Calculations on the (10-1) surface plane of Ba2MnO3 [C2/c] (outermost layer BaMn, subsurface BaO2, from the bulk band edges) with HSE06 yield an electron affinity χ of -0.27 eV.

With r2SCAN with HSE06 band edges, we obtain for Ca-site Li in CaH2P2O7 [C2/c] (growth conditions most conducive to defect formation) (remark: further charges may be stable) a ΔE_f(q = 0) with the Fermi energy at the VBM of 1.13 eV and a ΔE_f(q = -1) with the Fermi energy at the VBM of 3.67 eV.

With r2SCAN with HSE06 band edges, we obtain for S-site N in Cu2SiSeS2 [Imm2] (growth conditions most conducive to defect formation) (remark: further charges may be stable) a ΔE_f(q = -1) with the Fermi energy at the VBM of 3.11 eV.

With r2SCAN+rVV10 with HSE06 band edges, we obtain for Te-site I in ordered Ba0.5Ca0.5Te2 [P4/nbm] a 300 K emission peak width (FWHM) for capture of a CBM electron by the 0 charge state of 0.27 eV.

Calculations on the (011) surface plane of GeB3 [Imma] (outermost layer 2 B, subsurface GeB3, from the bulk band edges) with r2SCAN yield an electron affinity χ of 4.30 eV.

Calculations on SrIr2P2 [P3221] with r2SCAN yield an E_above_hull of 0.0 meV/atom, a crystal binding energy relative to isolated atoms of 5.60 eV per atom, a volumetric mass density of 9.54 g/cc and a formation energy E_f calculated with spin–orbit coupling (SOC) of -1.016 eV per atom.

Calculations on an O vacancy defect in Hg2(AsO4)F [C2/c] (8f site at (0.14, 0.3, 0.36)) with r2SCAN with HSE06 band edges (remark: further charges may be stable) yield a transition level ε(+2/0) measured from the VBM of 1.35 eV and a transition level ε(+2/0) measured down from the CBM of 0.85 eV.

With r2SCAN with HSE06 band edges, we obtain for Al on Zn's site in Mg3ZnO4 [Pmmm] a transition level ε(+1/0) measured from the VBM of 4.85 eV and a donor ionization energy (+1/0) of 0.03 eV.

Calculations on CaBi2O4 [C2/m] with r2SCAN yield a calculated SOC-corrected minimum direct gap of 2.42 eV.

With r2SCAN+rVV10 with HSE06 band edges, we obtain for Sn on As's site in As2Se3 [P-1] (site 2i at 0.06 0.13 0.16) an unpaired-spin count for q = 0 of 1 and an unpaired-spin count for q = -1 of 0.00.

With r2SCAN, we obtain for the (20-3) surface plane of PtSi3P2 [P1] (outermost layer PtSi2P, subsurface SiP) a WF of 4.94 eV.

With r2SCAN with HSE06 band edges, we obtain for O-site N in ordered Cd0.2Zn0.8O [I-4m2] (Wyck. 4f, x/a = 0, y/b = 0.5, z/c = 0.06) an unpaired-spin count for q = 0 of 1 and an unpaired-spin count for q = -1 of 0.00.

Calculations on the (10-10) surface plane of GdNi4B [P6/mmm] (outermost layer Gd2Ni2, subsurface NiB) with r2SCAN yield a WF of 3.71 eV.

Calculations on WNiP [P-62m] with r2SCAN yield a volume per atom of 12.2 Å^3/atom.

Calculations on P-site N in Ag3P11 [Cm] (Wyckoff position 2a (0.81, 0, 0.04)) with HSE06 yield a transition level ε(0/-2) measured from the VBM of 1.44 eV and a transition level ε(0/-2) measured down from the CBM of 0.00 eV.

With r2SCAN, we obtain for the (001) surface plane of CaSc4Pd5 [P4/mmm] (outermost layer half a layer of Ca, subsurface Pd) an isotropic part of the surface stress tensor (positive for tension) of 1.5 N/m.